Computed values

According to TASK on r2SCAN geometries, B-doped Si3Ge (P-4m2, 2.08% of Ge sites substituted, 2.5×10²⁰ cm⁻³) (ordered alloy, periodic array of neutral dopants, at the undoped r2SCAN lattice, no spin-orbit coupling) (remark: not checked against measurements) has a Fermi level depth below the valence band maximum (undoped host, rigid-band approximation, same hole concentration) of 0.164 eV and a Fermi-level density of states N(EF) for the same number of holes in rigid host bands of 2.6e+21 per eV per cm³.

According to ωB97M-V//PBE0-D3(BJ), gaseous Cr(acnac)3 (acnac: 4-methylamino-3-penten-2-onato) has a spin multiplicity of the ground state of 4.

At the r2SCAN+rVV10 level, an O atom (bonded to C, and to Si of the surface; O-C 1.31 Å, O-surface Si 1.83 Å) of intact adsorbed Cr(CO)6 on bare Si(100), with buckled dimers (p(2×2)) (coverage 0.85 per nm²) shows a vertical offset Δz from the highest non-H atom of the pre-adsorption surface of 1.3 Å.

According to r2SCAN+rVV10, Ru(0001)-supported Fe4 cluster (unreacted with the surface) (remark: this method missed its lab check; a larger cell may hold a lower, longer shape; the program warned about an electronic state; its magnetic state differs between methods) has an energy of the heaped or upright form less the flat-lying form of 1.54 eV.